Computed values

Experiment gives undoped GeO2 (hexagonal, quartz type, P3121) a band gap of 6.6 eV. When Ir substituting for Ge in alpha-quartz GeO2 (P3121) (1 in 9) is calculated with LDA (remark: doubtful), the calculated widest gap near the Fermi level is 1.487 eV.
When a neutral In vacancy (site 3 of 4) in In4Ga2PAs5 (Pmm2) (24-atom cell) is calculated with OFR2, the calculated gap between filled and empty levels is 0.000 eV.
When LaNiO2 (No. 123) is calculated with PBEsol, the density of states within about 0.4 eV of the Fermi level is 0.322 states/eV per atom, the spin polarisation near the Fermi level is -5.48 % and the largest spin moment on one atom is 0.108 μB.
We ran r²SCAN on rhodium substituting for niobium in rock-salt NbC (1 in 27) and found that its density of states within about 0.4 eV of the Fermi level is 0.393 states/eV per atom.
We ran SevenNet-0 (machine-learned potential) on the neutral hafnium vacancy (site 1 of 4) in Hf4Nb2TiC7 (No. 44) (28-atom cell, from the pure elements) and found that its formation energy is 6.5 eV.
We ran HSE06 on lead substituting for tin (site 3 of 8) in Sn8Ge7Si (No. 1) (1 in 16) (remark: doubtful: it includes the strain energy of another functional's geometry) and found that its substitution energy is 0.5 eV.
When silver substituting for gold in MgYAuCu (No. 216) (1 in 8) is calculated with HSE06, the density of states within about 0.4 eV of the Fermi level is 0.540 states/eV per atom.
When PdAu2Al6(001) (No. 71) (6.3 Å film) is calculated with HSEsol+SOC, the calculated band gap is 0.0 eV.